Computed values

* isolated Zn atom adsorbed at the B-type ledge of Ag(111) (triangular microfacet geometry): transition-state theory on PBEsol with r2SCAN+rVV10's prefactor (remark: the same calculation in r2SCAN+rVV10 missed its lab check on barriers; only a scale, as the barrier is under 3 kT) single-path rate of terrace migration by hopping at 25 °C 1.1e+11 s⁻¹, single-path rate of terrace migration by hopping at 100 °C 1.8e+11 s⁻¹, single-path rate of terrace migration by hopping at 250 °C 3.4e+11 s⁻¹, single-path rate of terrace migration by hopping at 400 °C 4.9e+11 s⁻¹